First-principles data

In2Ag2GeS6 (space group Cc, #9), (110) surface by r2SCAN → surface energy per unit area 0.3 J/m²
Ti3ON (space group C2/m, #12), (131) surface by r2SCAN → WF 2.9 eV